Within r2SCAN+rVV10, TlPuSe4 in P4/nbm, tetragonal is found to have a sizes of spin moments (with spin-orbit coupling, Pu) of 4.62 μB.
Within r2SCAN+rVV10, MnZr4Te8 in C2/m, monoclinic is found to have a sizes of spin moments (with spin-orbit coupling, Mn) of 4.17 μB.
MnRuIr6 in P-6m2, hexagonal was studied in r2SCAN, where its sizes of spin moments (with spin-orbit coupling, Mn) equals 3.51 μB.
Within r2SCAN+U, Ca5Pb9MnSi9O33 in P-6 is found to have a sizes of spin moments (with spin-orbit coupling, Mn) of 4.32 μB and a net spin moment (with spin-orbit coupling) of 5.00 μB per formula unit.
Within r2SCAN+rVV10, Tl2MnSb2S6 in C2/m, monoclinic is found to have a sizes of spin moments (with spin-orbit coupling, Mn) of 3.82 μB and a net spin moment (with spin-orbit coupling) of 3.24 μB per formula unit.
Within r2SCAN, TiTaCrCo in F-43m, cubic is found to have a sizes of spin moments (with spin-orbit coupling, Cr) of 0.39 μB and a sizes of spin moments (with spin-orbit coupling, Co) of 1.07 μB.
Ra3MnNb2O9 in P-3m1 was studied in r2SCAN+U, where its sizes of spin moments (with spin-orbit coupling, Mn) equals 4.28 μB.
Within r2SCAN, Hf2RhAl3 in P63/mmc is found to have a sizes of spin moments (with spin-orbit coupling, Hf) of 0.31 μB and a net spin moment (with spin-orbit coupling) of 1.18 μB per formula unit.